Simulation summary

Calculations on InN₃ScY (No. 65) with DFT-PBEsol (remark: doubtful: it includes the strain energy of another functional's geometry) yield an energy relative to the I4mm order of 10.56 meV/atom. With DFT-PBE, we obtain for HfN₃NbTi (No. 63) (remark: doubtful: it includes the strain energy of another functional's geometry) an energy relative to the I4mm order of 6.260 meV/atom. With PET-OMAD-S (machine-learned potential), we obtain for O₆Pb₂TiZr (No. 99) (P4mm ordering, 67% unlike pairs) an energy relative to the I4mm order of -7.008 meV/atom. Calculations on SrLaCuO4 (Cmcm) with rSCAN (remark: doubtful: it includes the strain energy of another functional's geometry) yield an energy relative to the I4mm order of 2.359 meV/atom. With DFT-PBE, we obtain for In₂N₅Sc₂Y (No. 38) (remark: doubtful: it includes the strain energy of another functional's geometry) an energy relative to the I4mm order of -1.379 meV/atom. With DFT (r2SCAN), we obtain for O₅RuW (No. 123) (remark: doubtful: it includes the strain energy of another functional's geometry) an energy relative to the I4mm order of 3.406 meV/atom. With rev-vdW-DF2, we obtain for Sr4BiSb (Cmmm) (remark: doubtful: it includes the strain energy of another functional's geometry) an energy relative to the I4mm order of 0.225 meV/atom. Calculations on HfO₆Pb₂Sn (No. 99) (P4mm ordering, 33% unlike pairs) with DFT-PBEsol yield an energy relative to the I4mm order of 8.732 meV/atom.